formula  system  method  remark  energy (enthalpy) relative to AcBbA BcCaB stacking [meV per unit cell]  spacing of the atomic planes bounding the van der Waals gap [Å]
bilayer of α-In2Se3 (fourfold side down) on α-In2Se3 (fourfold side up) midway between AcBbA BcCaB and AcBbA CaAbC stacking  under a vertical pressure of 0.5 GPa, sites lettered from the bottom, anions in capitals  r2SCAN+rVV10  not checked against measurements; a layer's own planes slip at some shifts, so it may keep its form only by symmetry  25.90  3.167